Formula  Space group  Method  Result  observed
CuYSeS  No. 156  HSE06  computed least direct gap 2.78 eV; computed band gap with spin-orbit coupling 2.16 eV  -
double perovskite LaNaCs₂Cl₆  -  HSE06  computed least direct gap 6.52 eV; computed band gap with spin-orbit coupling 6.44 eV  -
Cr₄AlAgSe₈  No. 216  HSE06  computed least direct gap 1.40 eV  -
Ta2Co2AlSb  I-42d  GW (G₀W₀@r2SCAN)  computed least direct gap 1.22 eV; quasiparticle weight at valence top 0.74; quasiparticle weight at conduction bottom 0.76; computed band gap with spin-orbit coupling 1.16 eV; computed least direct gap with spin-orbit coupling 1.16 eV  -
AuPtRb₂O₄  No. 38  HSE06  computed least direct gap 1.75 eV  -
Ag2CrF8  P-1  HSE06  computed least direct gap 1.94 eV  -
TiK₂S₃  No. 15  HSE06  computed least direct gap 2.12 eV; computed band gap with spin-orbit coupling 2.12 eV  -
Tc₂Br₈F  No. 2  HSE06  computed least direct gap 0.13 eV  -
KBaB5O9  P21/c  HSE06  computed least direct gap 6.67 eV; computed band gap with spin-orbit coupling 6.65 eV  -
SnSi(PO4)2  C2/m  HSE06  computed least direct gap 5.66 eV; computed band gap with spin-orbit coupling 5.50 eV; computed least direct gap with spin-orbit coupling 5.60 eV  -
Ba(NH2)2  I41/amd  r2SCAN  computed least direct gap 2.62 eV  -
Cs3TlCa2Cl9  P-3m1  r2SCAN+rVV10  computed least direct gap 0.49 eV; computed band gap with spin-orbit coupling 0.37 eV  -
IrSnS  No. 14  HSE06  computed least direct gap 1.30 eV; computed band gap with spin-orbit coupling 0.70 eV; computed least direct gap with spin-orbit coupling 1.13 eV  -
Fe₂Ca₁₁N₁₀  No. 8  HSE06  computed least direct gap 1.60 eV  -
Co3O2F4  P21/c  HSE06  computed least direct gap 2.51 eV  -
Sr2MgReN4  P21/m  HSE06  computed least direct gap 0.81 eV  -
C₁₂H₈MnN₂Se₃Sn  No. 2  HSE06  computed least direct gap 2.34 eV; computed band gap with spin-orbit coupling 2.33 eV  -
BaTaP₂O₈  No. 12  HSE06  computed least direct gap 2.19 eV  -
AuNbS3  P21/m  r2SCAN+rVV10  computed least direct gap 0.35 eV; computed band gap with spin-orbit coupling 0.15 eV  -
CdGdFrTe₃  No. 63  r2SCAN+rVV10  computed least direct gap 1.85 eV; computed band gap with spin-orbit coupling 1.45 eV  -
UTlF₅  No. 14  HSE06  computed least direct gap 3.41 eV  -
RbTaWO6  Ima2  HSE06  computed least direct gap 4.95 eV; computed band gap with spin-orbit coupling 4.67 eV; computed least direct gap with spin-orbit coupling 4.77 eV  RbTaWO6 (Fd-3m): band gap = 3.8 eV (powder)
WLaSr₂O₆  No. 12  HSE06  computed least direct gap 1.44 eV  -
Ca3(BO3)As  P63/mmc  HSE06  computed least direct gap 3.05 eV; computed band gap with spin-orbit coupling 2.99 eV  -